Q: What does r2SCAN give for Na2HgPdF6 (No. 1)?
A: The electron DOS effective mass is 1.5 m₀, the effective density of states in the conduction band at 300 K is 4.7e+19 per cm³, the energy separation to the next conduction band is 0.53 eV, the hole effective mass is 13 m₀, the hole density-of-states effective mass is 15 m₀ and the effective density of states at the valence band edge at 300 K is 1.5e+21 per cm³.

Q: What does r2SCAN+rVV10 give for Na2TlAsBr6 (R3)?
A: The electron DOS effective mass is 5.8 m₀, the effective density of states in the conduction band at 300 K is 3.5e+20 per cm³, the energy separation to the next conduction band is 0.00 eV, the hole effective mass is 0.62 m₀, the hole density-of-states effective mass is 0.59 m₀ and the effective density of states at the valence band edge at 300 K is 1.1e+19 per cm³.

Task: estimate the r2SCAN+rVV10 result for C6H14O2S2 (P-1).
Answer: electron DOS effective mass 4.1 m₀, effective density of states in the conduction band at 300 K 2.1e+20 per cm³, energy separation to the next conduction band 0.41 eV, hole effective mass 4.0 m₀, hole density-of-states effective mass 4.0 m₀ and effective density of states at the valence band edge at 300 K 2e+20 per cm³

Task: estimate the r2SCAN result for FrLiSnF6 (No. 149).
Answer: electron DOS effective mass 0.64 m₀, effective density of states in the conduction band at 300 K 1.3e+19 per cm³, energy separation to the next conduction band 2.47 eV, hole effective mass 3.6 m₀, hole density-of-states effective mass 6.5 m₀ and effective density of states at the valence band edge at 300 K 4.2e+20 per cm³

Q: What does r2SCAN give for pyrite-type ruthenium(IV) sulfide?
A: The electron DOS effective mass is 0.38 m₀, the effective density of states in the conduction band at 300 K is 5.8e+18 per cm³, the energy separation to the next conduction band is 1.77 eV, the hole effective mass is 1.8 m₀, the hole density-of-states effective mass is 6.4 m₀ and the effective density of states at the valence band edge at 300 K is 4e+20 per cm³.

Task: estimate the r2SCAN result for RuSeS (No. 31).
Answer: electron DOS effective mass 0.90 m₀, effective density of states in the conduction band at 300 K 2.1e+19 per cm³, energy separation to the next conduction band 0.80 eV, hole effective mass 1.0 m₀, hole density-of-states effective mass 2.4 m₀ and effective density of states at the valence band edge at 300 K 9.2e+19 per cm³

Task: estimate the r2SCAN result for Y6ZnGe2S14 (No. 143).
Answer: electron DOS effective mass 1.3 m₀, effective density of states in the conduction band at 300 K 3.8e+19 per cm³, energy separation to the next conduction band 0.33 eV, hole effective mass 2.9 m₀, hole density-of-states effective mass 3.2 m₀ and effective density of states at the valence band edge at 300 K 1.5e+20 per cm³

Q: What does r2SCAN give for Na3CeSb2S6 (No. 12)?
A: The electron DOS effective mass is 2.7 m₀, the effective density of states in the conduction band at 300 K is 1.1e+20 per cm³, the gap to the next-higher conduction band in the same spin channel is 0.08 eV, the energy of the opposite-spin conduction band minimum above the CBM is 0.05 eV, the hole density-of-states effective mass is 23 m₀ and the effective density of states at the valence band edge at 300 K is 2.9e+21 per cm³.

Q: What does r2SCAN+U+rVV10 give for AgCoF6 (No. 2)?
A: The electron DOS effective mass is 10 m₀, the effective density of states in the conduction band at 300 K is 8.3e+20 per cm³, the gap to the next-higher conduction band in the same spin channel is 0.06 eV, the hole effective mass is 2.8 m₀, the hole density-of-states effective mass is 4.9 m₀ and the effective density of states at the valence band edge at 300 K is 2.8e+20 per cm³.

Q: What does r2SCAN+U give for MgCo2Mn2O8 (No. 44)?
A: The electron DOS effective mass is 2.0 m₀, the effective density of states in the conduction band at 300 K is 7.2e+19 per cm³, the gap to the next-higher conduction band in the same spin channel is 0.12 eV, the hole effective mass is 3.4 m₀, the hole density-of-states effective mass is 3.2 m₀ and the effective density of states at the valence band edge at 300 K is 1.5e+20 per cm³.

Q: What does r2SCAN give for Cu2MnSnSeS3 (No. 8)?
A: The electron DOS effective mass is 0.19 m₀, the effective density of states in the conduction band at 300 K is 2.1e+18 per cm³, the gap to the next-higher conduction band in the same spin channel is 1.14 eV, the hole effective mass is 1.3 m₀, the hole density-of-states effective mass is 2.0 m₀ and the effective density of states at the valence band edge at 300 K is 6.9e+19 per cm³.

Task: estimate the r2SCAN result for cubic antiperovskite Ca3PN.
Answer: electron DOS effective mass 0.67 m₀, effective density of states in the conduction band at 300 K 1.4e+19 per cm³, energy separation to the next conduction band 0.00 eV, hole effective mass 0.45 m₀, hole density-of-states effective mass 0.85 m₀ and effective density of states at the valence band edge at 300 K 2e+19 per cm³

Task: estimate the r2SCAN+rVV10 result for C9H18N2O2 (No. 2).
Answer: electron DOS effective mass 3.5 m₀, effective density of states in the conduction band at 300 K 1.6e+20 per cm³, energy separation to the next conduction band 0.36 eV, hole effective mass 15 m₀, hole density-of-states effective mass 9.1 m₀ and effective density of states at the valence band edge at 300 K 6.9e+20 per cm³

Q: What does r2SCAN give for BiMgAtO6 (No. 149)?
A: The electron DOS effective mass is 1.1 m₀, the effective density of states in the conduction band at 300 K is 2.9e+19 per cm³, the energy separation to the next conduction band is 3.89 eV, the hole effective mass is 0.60 m₀, the hole density-of-states effective mass is 0.89 m₀ and the effective density of states at the valence band edge at 300 K is 2.1e+19 per cm³.

Q: What does r2SCAN+rVV10 give for C34H24Cl2O6 (No. 2)?
A: The electron DOS effective mass is 8.7 m₀, the effective density of states in the conduction band at 300 K is 6.4e+20 per cm³, the energy separation to the next conduction band is 0.01 eV, the hole effective mass is 4.5 m₀, the hole density-of-states effective mass is 4.6 m₀ and the effective density of states at the valence band edge at 300 K is 2.5e+20 per cm³.

Task: estimate the r2SCAN+U result for MnTcO4F (C2/m).
Answer: electron DOS effective mass 9.1 m₀, effective density of states in the conduction band at 300 K 6.9e+20 per cm³, gap to the next-higher conduction band in the same spin channel 0.02 eV, hole effective mass 3.1 m₀, hole density-of-states effective mass 6.9 m₀ and effective density of states at the valence band edge at 300 K 4.6e+20 per cm³

Task: estimate the r2SCAN+rVV10 result for EuAl2Te4 (No. 125).
Answer: electron DOS effective mass 0.18 m₀, effective density of states in the conduction band at 300 K 1.9e+18 per cm³, gap to the next-higher conduction band in the same spin channel 0.92 eV, energy of the opposite-spin conduction band minimum above the CBM 0.13 eV, hole density-of-states effective mass 21 m₀ and effective density of states at the valence band edge at 300 K 2.5e+21 per cm³

Q: What does r2SCAN+rVV10 give for Ra2US6 (No. 137)?
A: The electron DOS effective mass is 5.4 m₀, the effective density of states in the conduction band at 300 K is 3.2e+20 per cm³, the gap to the next-higher conduction band in the same spin channel is 0.00 eV, the energy of the opposite-spin conduction band minimum above the CBM is 0.26 eV, the hole effective mass is 3.1 m₀ and the hole density-of-states effective mass is 3.3 m₀.

Q: What does r2SCAN+rVV10 give for C5H3ClN2O2 (P21/c)?
A: The electron DOS effective mass is 6.3 m₀, the effective density of states in the conduction band at 300 K is 4e+20 per cm³, the energy separation to the next conduction band is 0.00 eV, the hole effective mass is 3.1 m₀, the hole density-of-states effective mass is 5.1 m₀ and the effective density of states at the valence band edge at 300 K is 2.9e+20 per cm³.

Task: estimate the r2SCAN result for AgBS2 (No. 4).
Answer: electron DOS effective mass 4.1 m₀, effective density of states in the conduction band at 300 K 2.1e+20 per cm³, energy separation to the next conduction band 0.45 eV, hole effective mass 1.8 m₀, hole density-of-states effective mass 3.5 m₀ and effective density of states at the valence band edge at 300 K 1.6e+20 per cm³

Task: estimate the r2SCAN+rVV10 result for C5H8N2S (No. 63).
Answer: electron DOS effective mass 1.6 m₀, effective density of states in the conduction band at 300 K 4.9e+19 per cm³, energy separation to the next conduction band 0.64 eV, hole effective mass 2.0 m₀, hole density-of-states effective mass 2.2 m₀ and effective density of states at the valence band edge at 300 K 7.9e+19 per cm³

Task: estimate the r2SCAN result for ordered Mg0.2Zn0.8S (No. 156).
Answer: electron DOS effective mass 0.21 m₀, effective density of states in the conduction band at 300 K 2.5e+18 per cm³, energy separation to the next conduction band 0.17 eV, hole effective mass 1.4 m₀, hole density-of-states effective mass 1.8 m₀ and effective density of states at the valence band edge at 300 K 6.2e+19 per cm³

Q: What does r2SCAN+rVV10 give for ordered MoTe1.5Se0.5 (No. 156)?
A: The electron DOS effective mass is 2.3 m₀, the effective density of states in the conduction band at 300 K is 8.9e+19 per cm³, the energy separation to the next conduction band is 0.45 eV, the hole effective mass is 1.6 m₀, the hole density-of-states effective mass is 1.9 m₀ and the effective density of states at the valence band edge at 300 K is 6.8e+19 per cm³.

Q: What does r2SCAN+U give for CaFeSi2O6 hedenbergite?
A: The electron DOS effective mass is 4.3 m₀, the effective density of states in the conduction band at 300 K is 2.3e+20 per cm³, the gap to the next-higher conduction band in the same spin channel is 0.00 eV, the hole effective mass is 15 m₀, the hole density-of-states effective mass is 11 m₀ and the effective density of states at the valence band edge at 300 K is 8.7e+20 per cm³.